* Ta2O5 (No. 59), ε_biax = +1.6% in the (100) plane, all other strains zero: DFT (r2SCAN) energy relative to the unstrained cell 10.07 meV/atom, mean in-plane stress, positive in tension 6.891 GPa
* YGaAl3N5 (Imm2), +1% biaxial strain in the (100) plane: DFT (r2SCAN) energy relative to the unstrained cell 2.883 meV/atom, mean in-plane stress, positive in tension 3.830 GPa
* Pb3SnO6 (R-3), +2% uniaxial strain along [11-20]: DFT-PBEsol energy relative to the unstrained cell 2.373 meV/atom, uniaxial stress, positive in tension 2.668 GPa
* CaMnSi2O6 (No. 148), -2% [11-20] uniaxial strain: rigid-ion Morse (force field) energy relative to the unstrained cell 1.995 meV/atom, uniaxial stress, positive in tension -2.555 GPa
* ordered Ga0.4Al0.6As0.6Sb0.4 (No. 44), (001)-plane biaxial strain: -1.5%: DFT-PBEsol energy relative to the unstrained cell 3.506 meV/atom, mean in-plane stress, positive in tension -1.516 GPa
* CaZnGa2Al (I-4m2), +3% biaxial strain in the (001) plane: BLYP (remark: doubtful) energy relative to the unstrained cell 10.38 meV/atom
* AgBiF4 (No. 141), ε_biax = +2.4% in the (001) plane, all other strains zero: DFT-PBEsol energy relative to the unstrained cell 8.677 meV/atom, mean in-plane stress, positive in tension 3.640 GPa
* wurtzite-derived Mg2PN3, (100)-plane biaxial strain: +1%: PET-MAD-S 1.6 (machine-learned potential) energy relative to the unstrained cell 1.890 meV/atom, mean in-plane stress, positive in tension 2.835 GPa
* ordered Ta0.75Nb0.25CoGe (No. 215), ε = +1% along [110], all other strain components zero: DFT (r2SCAN) energy relative to the unstrained cell 1.651 meV/atom, uniaxial stress, positive in tension 3.459 GPa
* Bi2O2Te (No. 139), (001)-plane biaxial strain: +1.6%: MACE-MPA-0 (machine-learned potential) energy relative to the unstrained cell 4.898 meV/atom, mean in-plane stress, positive in tension 2.316 GPa
* InAlMo2O8 (P-3m1), -0.5% biaxial strain in the (0001) plane: DFT-PBEsol energy relative to the unstrained cell 0.420 meV/atom, mean in-plane stress, positive in tension -0.842 GPa
* InAl2N3 (I-4m2), +1% biaxial strain in the (001) plane: DFT-PBEsol energy relative to the unstrained cell 1.423 meV/atom, mean in-plane stress, positive in tension 1.992 GPa
* hcp Fe (No. 194), (11-20)-plane biaxial strain: -1.5%: EAM (force field) energy relative to the unstrained cell 1.496 meV/atom, mean in-plane stress, positive in tension -1.274 GPa
* BaCa2P2 (No. 164), +1.5% [11-20] uniaxial strain: DFT (LDA) energy relative to the unstrained cell 1.061 meV/atom, uniaxial stress, positive in tension 0.821 GPa
* Cd2Zn2S3Te (R3m), -3% biaxial strain in the (0001) plane, other dimensions held: DFT (r2SCAN) energy relative to the unstrained cell 18.82 meV/atom, mean in-plane stress, positive in tension -4.385 GPa
* ordered Ga0.25Al0.75P0.5Sb0.5 (No. 115), +2% [001] uniaxial strain: MS-B86bl energy relative to the unstrained cell 1.400 meV/atom, uniaxial stress, positive in tension 1.533 GPa
* B2 CoGa (No. 221), [001]–[110] shear strain: +6.75%: SevenNet-l3i5 (machine-learned potential) energy relative to the unstrained cell 14.53 meV/atom, shear stress 5.941 GPa
* beta-NaFeO2-type MgSiN2, (001)-plane biaxial strain: -0.8%: DFT (r2SCAN) energy relative to the unstrained cell 1.823 meV/atom, mean in-plane stress, positive in tension -3.491 GPa
* Mg4ZnSe5 (R3m), -1.5% uniaxial strain along [1-100]: DFT (r2SCAN) energy relative to the unstrained cell 0.970 meV/atom, uniaxial stress, positive in tension -0.799 GPa
* Si2CGe (No. 115), -1% [100] uniaxial strain: hybrid DFT (HSE06) energy relative to the unstrained cell 1.144 meV/atom, uniaxial stress, positive in tension -2.446 GPa
* ZnAlBO4 (No. 82), (001)-plane biaxial strain: +1.6%: DFT-PBEsol energy relative to the unstrained cell 2.940 meV/atom, mean in-plane stress, positive in tension 2.935 GPa
* ordered In0.25Ga0.75As (No. 25), ε_biax = +1% in the (010) plane, all other strains zero: DFT (LDA) energy relative to the unstrained cell 2.454 meV/atom, mean in-plane stress, positive in tension 1.579 GPa
* Ge3Ga3Sb3SeS2 (No. 157), -2% [11-20] uniaxial strain: MACE-MPA-0+D3(BJ) (machine-learned potential) energy relative to the unstrained cell 1.193 meV/atom, uniaxial stress, positive in tension -0.715 GPa
* ThNBr (No. 129), (001)-plane biaxial strain: -1.5%: r2SCAN+D3(BJ) energy relative to the unstrained cell 4.125 meV/atom, mean in-plane stress, positive in tension -2.027 GPa
* B4P3Sb (No. 156), -0.5% [1-100] uniaxial strain: DFT (r2SCAN) energy relative to the unstrained cell 0.361 meV/atom, uniaxial stress, positive in tension -1.737 GPa
* Mn2CoAl (No. 216), [110]–[001] shear strain: +4.5%: CHGNet 0.3.0 (machine-learned potential) energy relative to the unstrained cell 4.512 meV/atom, shear stress 2.280 GPa
* zinc-blende AlAs (F-43m), -0.75% biaxial strain in the (110) plane: DFT-PBEsol energy relative to the unstrained cell 1.203 meV/atom, mean in-plane stress, positive in tension -1.114 GPa
* zinc blende HgSe (No. 216), ε_biax = +2% in the (110) plane, all other strains zero: PBEsol+D3 energy relative to the unstrained cell 7.376 meV/atom, mean in-plane stress, positive in tension 2.255 GPa
* MgPb3SnS5 (R3m), -3.6% uniaxial strain along [0001]: DFT-PBEsol energy relative to the unstrained cell 5.746 meV/atom, uniaxial stress, positive in tension -2.087 GPa
* ordered CdS0.5Se0.5 (No. 160), (0001)-plane biaxial strain: +1.5%: Stillinger-Weber (force field) energy relative to the unstrained cell 4.505 meV/atom, mean in-plane stress, positive in tension 1.798 GPa
* SrCO3 (No. 160), ε_biax = -2.25% in the (11-20) plane, all other strains zero: DFT (r2SCAN) energy relative to the unstrained cell 6.939 meV/atom, mean in-plane stress, positive in tension -3.545 GPa
* ZrPtGa (No. 194), +1.5% [11-20] uniaxial strain: PET-MAD-S 1.6 (machine-learned potential) energy relative to the unstrained cell 2.012 meV/atom, uniaxial stress, positive in tension 2.507 GPa